compound	space group	system	method	result	experiment
Li2LuYFe2H12	P3m1	-	r2SCAN	energy of formation -0.50 eV per atom	-
BeAg2GeSe4	I-4, #82	-	DD-RSH-CAM with spin-orbit coupling	calculated band gap 1.99 eV	-
CaBa3Te2S3	P63/m, #176	temperature: 600, bands: hse06, carriers: electrons, doping: 19	perturbation theory (r2SCAN)	electronic permittivity, as AMSET was given it 6.3	-
NiRaO3	P63/mmc, #194	-	r2SCAN+U, from the elastic constants	longitudinal sound speed of a polycrystal 4.21 km/s; shear sound speed of a polycrystal 2.06 km/s; Debye temperature from the elastic constants 268 K	-
wurtzite manganese monoselenide	-	-	HSE06 with independent particles	Abbe number on HSE06's bands 14.4; electronic permittivity by independent particles on HSE06's bands 5.09; absorption coefficient at 248 nm on HSE06's bands 67.04 per μm	MnSe (α, Fm-3m): electronic permittivity 8 (between 0.1 and 1.0 eV, infrared reflectivity dispersion analysis)
BaTi4O9	Pmmn	-	DD-RSH-CAM with spin-orbit coupling	calculated excess of the least direct gap over the band gap by DD-RSH-CAM 0.26 eV	-
AgTlI2	I4/mcm, #140	-	r2SCAN+rVV10, harmonic	lowest phonon among the waves that double the cell (negative if imaginary) by r2SCAN 21 cm⁻¹; highest phonon at Γ without the LO shift by r2SCAN 133 cm⁻¹; lowest optical phonon at Γ (negative if imaginary) by r2SCAN 23 cm⁻¹; mean phonon frequency by r2SCAN 62 cm⁻¹; zero-point energy by r2SCAN 11.5 meV per atom; ratio of the lowest phonon gap's upper edge to its lower (1 if there is no gap) by r2SCAN 1	-
Ga9Cu37Si6	R3m, #160	-	r2SCAN	mean ε2 of the transitions between bands from 800 to 2500 nm 63.3; mean absorption of a small sphere in water from 700 to 1350 nm 2.8 μm² per μm³; mean absorption of a small sphere in water from 400 to 700 nm 13.4 μm² per μm³	-
Nb3V3O8	P21	-	r2SCAN+U	density 5.89 g/cm³; energy above competing phases 49 meV/atom	-
AlInAg2Te4	P2221, #17	-	r2SCAN	shear modulus 16 GPa; Young's modulus 42 GPa	-
As2Se3	Cmcm	-	r2SCAN	energy of formation -0.08 eV per atom	As2Se3 (phase not stated): formation enthalpy -102.6 kJ/mol
Pd2RbS3	R-3m, #166	-	r2SCAN+rVV10	energy of formation -0.72 eV per atom	-